Calculated properties

We ran r2SCAN meta-GGA on Al4AgBaSi2 [No. 166] and found that its bulk modulus is 69 GPa.
We ran r2SCAN+rVV10 on MgHgZn2Te4 [I-4] and found that its bulk modulus is 46 GPa.
When Th3YC4 [No. 166] is calculated with r2SCAN meta-GGA, the bulk modulus is 135 GPa.
When Cd3PbSi2O9 [No. 14] is calculated with r2SCAN meta-GGA, the bulk modulus is 120 GPa.
When TaZrGaO6 [No. 150] is calculated with r2SCAN meta-GGA, the bulk modulus is 221 GPa.
When Li2Bi4Te [R-3m] is calculated with r2SCAN+D4, the bulk modulus is 23 GPa.
When Au12YLi3 [No. 229] is calculated with r2SCAN meta-GGA, the bulk modulus is 112 GPa.
When AlSr3LiSb2Se2 [No. 14] is calculated with r2SCAN meta-GGA, the bulk modulus is 42 GPa.